Computed values

| crystal | space group | case | experiment | method | remark | result |
|---|---|---|---|---|---|---|
| La2BeO4 | Pnma | - | - | HSEsol | - | magnetic moment per atom 0.00 μB per atom |
| wurtzite manganese monoxide | P63mc | - | - | r2SCAN, for one domain at 0 K | - | absolute value of the piezoelectric charge constant d_33 along the c axis 16.4 pC/N |
| Zn2TiGeN4 | I-4 | temperature: 600, bands: hse06, doping: 21 | - | Boltzmann transport at a constant relaxation time (r2SCAN's bands fitted to HSE06's, with spin-orbit coupling) | - | Seebeck coefficient at 600 K and an electron concentration of 10²¹ cm⁻³ in the constant relaxation time approximation -97 μV K⁻¹; conductivity effective mass m*_c at 600 K for an electron concentration of 10²¹ cm⁻³ 1.11 m_e; N_v*K* at 600 K for an electron density of 10²¹ cm⁻³ 1.9; n-type PF_max (600 K, τ = 10 fs) 25.0 μW/(cm K²); doping-optimised n-type power factor along the most favourable axis at 600 K for a 10 fs scattering time 27.4 μW/(cm K²); ratio of the maximum n-type power factor along the best axis to the worst-axis power factor at the same carrier concentration and 600 K 1.2 |
| Rb2CdZn2GeTe6 | C2/c | - | - | HSE06 | - | calculated minimum vertical gap between the valence and conduction bands 1.29 eV |
| Cu3GeO4 | P2/m | - | - | r2SCANh | - | calculated minimum vertical gap between the valence and conduction bands 2.14 eV; ρ_calc 6.24 g cm⁻³; E_compound − E_competing phases 12 meV/atom |
| BaCu30O16 | C222 | - | - | r2SCAN+U | - | volume 13.6 Å³ per atom |
| CuBe2BSe4 | I-42m | carriers: electrons | - | PBEsol, with HSE06's band energies | - | percentage of n-type resistivity due to acoustic-phonon scattering, rounded to the nearest 5% 15 %; n-type density-of-states effective mass from HSE06 bands 0.59 m_e |
| alpha-tetrafluoromethane | - | - | - | rev-vdW-DF2 | - | ρ_calc 2.15 g cm⁻³; E_compound − E_competing phases -1079 meV/atom |
| Ba2TaNbO6 | Fm-3m | - | - | r2SCAN+rVV10, from the Fermi surface | - | direction-averaged plasma frequency 4.76 eV |
| La3Ti2Ge4N11 | P4 | (120) facet | - | r2SCAN | may be polar | surface energy 1.55 J/m² |
| copper tantalum telluride | P-43m | temperature: 600, bands: hse06, carriers: holes, doping: 19 | - | phonons at Γ and the response to a field (r2SCAN) | - | total (electronic + ionic) dielectric constant passed to AMSET 8.8; effective polar-mode energy E_po 17 meV |
| CuHg | P213 | - | - | r2SCAN | - | magnetic moment per atom 0.00 μB per atom |
| Zr2O | P-31m | spin-orbit: if heavy | - | r2SCAN | - | electrical resistivity due to phonon scattering at 300 K in the direction of highest conductivity (r²SCAN plus any spin-orbit coupling correction) 26.90 μΩ-cm; r2SCAN electrical resistivity anisotropy ratio (max/min, including any SOC correction) 2.59; electron-phonon resistivity at 77 K in the Ziman approximation 5.94 μΩ-cm; (1/ρ)(dρ/dT) of the phonon-limited resistivity at 300 K in r2SCAN with any SOC correction 0.381 % per K; τ_Drude (300 K, r2SCAN, SOC-corrected where applicable) 16.7 fs; plasma frequency (r2SCAN, with any SOC correction) 2.54 eV |
| GeSi2 | I-4m2 | - | - | r2SCAN+rVV10 | - | volume 20.8 Å³ per atom |
| Tl2Ag2HgZn3As4Se12 | C2 | - | - | HSE06 | - | calculated energy band gap 1.79 eV |
| K5CuO2(O2) | Cc | - | - | r2SCAN+U | - | bulk elastic modulus 33 GPa |
| Co2Al9 | P21/c | (111) facet, no spin | - | r2SCAN | - | surface energy 1.39 J/m² |
| O3-NaVO2 | - | - | - | r2SCAN+U | the magnetic order is undecided | magnetic moment per atom 0.00 μB per atom |
| La2Bi3Te | P4mm | - | - | r2SCAN+rVV10 | - | volume 32.7 Å³ per atom |
| CoNi | Pmma | - | Co0.5Ni0.5 (alloy, Fm-3m): saturation moment per atom = 1.14 μB | r2SCAN | - | magnetic moment per atom 1.32 μB per atom |
| CsZn2AlTe4 | P2/c | - | - | HSEsol | - | volume 38.0 Å³ per atom |
| ThPt15In2Sn2 | P4/mmm | - | - | Meep, on r2SCAN | - | contrast for dense lines and spaces on the mask 96.2 %; mask's best-focus shift between two pitches 6.0 nm |
| In2Ta3Se6 | P-6m2 | - | - | rev-vdW-DF2 | - | magnetic moment per atom 0.00 μB per atom |
| disilver trioxide | Fdd2 | - | density = 7.084 g/cm³ | r2SCAN+rVV10 | - | ρ_calc 7.16 g cm⁻³; E_compound − E_competing phases 76 meV/atom; atomization energy per atom 3.07 eV atom⁻¹ |